First-principles data

According to RPBE, rhombohedral Bi2Te3 in R-3m (remark: it relaxed far from the starting structure; the highest of several in any direction) has a longitudinal optical phonon frequency at the Γ point of 135 cm⁻¹. At the LDA level, rock-salt CoO in Fm-3m (remark: the mean of the levels into which its lower symmetry splits it; the same as its TO mode, since it is a metal in this method) shows a longitudinal optical phonon frequency at the Γ point of 373 cm⁻¹. Experiment gives CoO (Fm-3m) a zone-centre LO phonon of 520 cm⁻¹ (rock-salt, neutron scattering). At the HSE06+D3 level, cubic NbC (remark: the same as its TO mode, since it is a metal in this method) shows a longitudinal optical phonon frequency at the Γ point of 580 cm⁻¹. According to HSE06+D3, monoclinic KLuW2O8 (remark: the highest of several in any direction) has a longitudinal optical phonon frequency at the Γ point of 979 cm⁻¹. According to revPBE, wurtzite BeO (remark: the highest of several in any direction) has a longitudinal optical phonon frequency at the Γ point of 1053 cm⁻¹. Experiment gives it a zone-centre LO phonon of 1095 cm⁻¹ (wurtzite, single crystal, E1). At the HSEsol level, CoTiO3 in R-3 (remark: the highest of several in any direction) shows a longitudinal optical phonon frequency at the Γ point of 784 cm⁻¹. According to B3LYP, brucite (Mg(OH)2) (remark: the highest of several in any direction) has a longitudinal optical phonon frequency at the Γ point of 3883 cm⁻¹. According to r2SCAN0, sanmartinite (ZnWO4) (remark: the highest of several in any direction) has a longitudinal optical phonon frequency at the Γ point of 949 cm⁻¹. According to r2SCANh, calomel (HgCl) (remark: the highest of several in any direction) has a longitudinal optical phonon frequency at the Γ point of 289 cm⁻¹. At the r²SCAN level, Sc3CrO6 in R-3 (remark: the highest of several in any direction; with HSE06's ε∞) shows a longitudinal optical phonon frequency at the Γ point of 756 cm⁻¹. At the r2SCAN+D3 level, scheelite CaWO4 (remark: the highest of several in any direction) shows a longitudinal optical phonon frequency at the Γ point of 907 cm⁻¹. According to PBE, BiTeI in P3m1 (remark: the highest of several in any direction) has a longitudinal optical phonon frequency at the Γ point of 147 cm⁻¹. At the PBE0 level, PtSe2 in P-3m1 (remark: it relaxed far from the starting structure; the highest of several in any direction) shows a longitudinal optical phonon frequency at the Γ point of 244 cm⁻¹. At the r2SCAN0 level, stibnite (Sb2S3) (remark: the highest of several in any direction) shows a longitudinal optical phonon frequency at the Γ point of 376 cm⁻¹. At the B3LYP level, xenotime-type ScPO4 (remark: the highest of several in any direction) shows a longitudinal optical phonon frequency at the Γ point of 1196 cm⁻¹. According to r2SCAN+U, with HSE06's ε∞, Cr2O3 in R-3c (remark: the highest of several in any direction) has a longitudinal optical phonon frequency at the Γ point of 751 cm⁻¹. At the LDA level, TmPO4 in I41/amd (remark: the highest of several in any direction) shows a longitudinal optical phonon frequency at the Γ point of 1197 cm⁻¹. According to r²SCAN, spinel ZnCr2S4 in Fd-3m (remark: the highest of several; with HSE06's ε∞) has a longitudinal optical phonon frequency at the Γ point of 394 cm⁻¹. At the revPBE level, YAG (Y3Al5O12) in Ia-3d (remark: the highest of several) shows a longitudinal optical phonon frequency at the Γ point of 806 cm⁻¹. At the r2SCAN0 level, spinel ZnCo2O4 (remark: the highest of several) shows a longitudinal optical phonon frequency at the Γ point of 778 cm⁻¹. According to HSEsol, SrBi2Nb2O9 in Cmc21 (remark: the highest of several in any direction) has a longitudinal optical phonon frequency at the Γ point of 922 cm⁻¹. At the r2SCAN+D4 level, 2H-WSe2 (remark: the highest of several in any direction) shows a longitudinal optical phonon frequency at the Γ point of 309 cm⁻¹. At the HSEsol level, chalcopyrite ZnSnP2 in I-42d (remark: the highest of several in any direction) shows a longitudinal optical phonon frequency at the Γ point of 374 cm⁻¹. At the RPBE level, ZnAl2O4 spinel (remark: the highest of several) shows a longitudinal optical phonon frequency at the Γ point of 773 cm⁻¹.